- aqueous oxidation of the Si-H bond of Si(SiH3)(CH3)(OH)-H (a cluster model of silicon with carbon) by peracetic acid, 3 further explicit waters, etchant at 1 mol/L, multistep oxidation: ωB97M-V/SMD//B3LYP-D4 (remark: this method missed its lab check; the change with temperature is unreliable) log10 of the Eyring rate constant per bond (s⁻¹) at 80 °C and 1 M etchant -4.8
- aqueous H2O2 oxidation, with HF participating, of the Ge–Si bond in a cluster mimicking SiGe (GeH3-SiH3), 3 further explicit waters, etchant at 1 mol/L, its parts already together, multistep oxidation: LC-ωPBE-D3(BJ)/SMD//B3LYP-D4 (remark: this method missed its lab check; the change with temperature is unreliable; ωB97M-V's barriers for Ge and SiGe are far above those from measured etch rates) lg(k/s⁻¹) per bond from Eyring theory at 80 °C and c(preassociated etchant) = 1 mol/L -10.0